Calculated properties

GaCr2V4 [R-3m, No. 166] by r²SCAN → interband contribution to ε2 at 0.5 eV 57, interband contribution to ε2 at 0.75 eV 55, interband contribution to ε2 at 1 eV 46, interband contribution to ε2 at 1.25 eV 34, interband contribution to ε2 at 1.5 eV 26, interband contribution to ε2 at 2 eV 26
C12H26S2 [P-1, No. 2] by r2SCAN+rVV10 → electric field gradient Vzz at S -24.0 ×10²¹ V/m², electric field gradient asymmetry η at the sulfur nucleus 0.65, abs(CQ) for S 40.2 MHz, highest ν_NQR(S) 21.5 MHz
SnPt2MgBa [I-4m2, No. 119] by r²SCAN → resistivity × MFP, worst axis 24.1 ×10⁻¹⁶ Ω m²
Sn3Rh2Y3 [Cmcm, No. 63] by r²SCAN → ε′(633 nm) 3.7, imaginary part of the dielectric constant at a wavelength of 633 nm 13
Zr2SrBa2O7 [I4/mmm, No. 139] by r²SCAN → electron band mass 0.57 m_e
Pd3Cu2Ga [Cmmm] by r²SCAN → plasma energy ħω_p 5.68 eV, √⟨v_F²⟩ 8.05 ×10⁵ m/s, ρλ 12.8 ×10⁻¹⁶ Ω m², smallest intraband plasma frequency 4.80 eV, highest plasma frequency ωp in any direction 6.74 eV, resistivity scaling figure of merit ρλ for the best axis 9.49 ×10⁻¹⁶ Ω m²
Rh4NiLa2Sb3 [P-4m2, No. 115] by r²SCAN → plasma energy ħω_p 2.52 eV, √⟨v_F²⟩ 2.83 ×10⁵ m/s, ρλ 24.8 ×10⁻¹⁶ Ω m², smallest intraband plasma frequency 1.73 eV, highest plasma frequency ωp in any direction 2.84 eV, resistivity scaling figure of merit ρλ for the best axis 20.1 ×10⁻¹⁶ Ω m²
LiMgScBr6 [P-31c] by r2SCAN+rVV10 → E above hull 23 meV atom⁻¹, atomization energy per atom 3.64 eV/atom, crystal density 3.91 g/cm3